amorphous indium gallium zinc oxide with an atomic ratio of In:Ga:Zn = 3:1:2, In atom (bonded to 5 O at 2.09 to 2.19 Å), sample 3, generated by quenching, no defect introduced by r2SCAN with semicore states (remark: such values missed their lab check, which had only other elements; a learned potential made the glass; the sign means little, as η is near 1) → C_Q(¹¹⁵In) 256 MHz
amorphous InGaZnO4, In atom (bonded to 5 O at 2.05 to 2.19 Å), defect-free, quenched sample 3 by r2SCAN with semicore states (remark: such values missed their lab check, which had only other elements; a learned potential made the glass; the sign means little, as η is near 1) → C_Q(¹¹⁵In) 136 MHz
amorphous indium gallium zinc oxide with an atomic ratio of In:Ga:Zn = 4:1:1, In atom (bonded to 5 O; to 4 O without the defect; 3.41 Å from the defect) at interstitial H (charge -1; as a hydroxyl; nearest metals Zn at 2.5 Å, In at 2.8 Å, In at 2.8 Å, Ga at 3.0 Å and Ga at 3.1 Å) by r²SCAN (remark: such values missed their lab check, which had only other elements; a learned potential made the glass; it may ionize in a larger cell; metals trap two of the electrons, and in HSE06 such forms are almost never as stable as charge +1) → C_Q(¹¹⁵In) 245 MHz, η (EFG) 0.71
amorphous indium gallium zinc oxide with an atomic ratio of In:Ga:Zn = 1:1:2, In atom (bonded to 5 O; to 6 O without the defect; 3.01 Å from the defect) at interstitial H (charge +1; as a hydroxyl; nearest metals Ga at 2.4 Å, Zn at 2.6 Å, Zn at 2.8 Å, Ga at 2.8 Å and In at 3.0 Å) by HSE06 on r2SCAN geometries (remark: such values missed their lab check, which had only other elements; a learned potential made the glass) → C_Q(¹¹⁵In) 333 MHz
In-Zn-O in the amorphous phase (In:Zn at. ratio 1:3), In atom (bonded to 5 O; 2.82 Å from the defect) at an O vacancy (charge +2; the missing O was bonded to 3 In and 1 Zn; nearest metals Zn at 1.7 Å, In at 2.6 Å, In at 2.7 Å, In at 2.8 Å and Zn at 3.2 Å) by HSE06 on r2SCAN geometries (remark: such values missed their lab check, which had only other elements; a learned potential made the glass; includes a lasting rearrangement of the glass) → C_Q(¹¹⁵In) 268 MHz
amorphous indium gallium zinc oxide with an atomic ratio of In:Ga:Zn = 10:1:1, In atom (bonded to 6 O; 3.66 Å from the defect) (the lower in coupling of 2 such) at an O vacancy holding two H (charge 0; as two H on metals; the missing O was bonded to 4 In; nearest metals In at 2.1 Å, In at 2.2 Å, In at 2.3 Å, In at 2.3 Å and In at 3.4 Å) by LAK on r2SCAN geometries (remark: such values missed their lab check, which had only other elements; a learned potential made the glass) → C_Q(¹¹⁵In) -193 MHz
In-Zn-O in the amorphous phase (In:Zn at. ratio 1:1), In atom (bonded to 5 O and 1 H; to 6 O without the defect; 2.00 Å from the defect) at an O vacancy holding one H (charge -1; as H on metal; the missing O was bonded to 3 In and 1 Zn; nearest metals In at 1.7 Å, In at 2.3 Å, In at 2.5 Å, In at 2.5 Å and Zn at 3.5 Å) by LAK on r2SCAN geometries (remark: such values missed their lab check, which had only other elements; a learned potential made the glass; it may ionize in a larger cell; metals trap two of the electrons, and in HSE06 such forms are almost never as stable as charge +1) → C_Q(¹¹⁵In) 122 MHz
amorphous In-Ga-Zn oxide (In:Ga:Zn = 2:1:1), In atom (bonded to 5 O; 3.10 Å from the defect) at an O vacancy holding two H (charge 0; as two H on metals; the missing O was bonded to 3 In and 1 Zn; nearest metals In at 2.0 Å, In at 2.2 Å, In at 2.3 Å, Zn at 3.1 Å and Ga at 3.6 Å) by HSE06 on r2SCAN geometries (remark: such values missed their lab check, which had only other elements; a learned potential made the glass; the sign means little, as η is near 1) → C_Q(¹¹⁵In) -177 MHz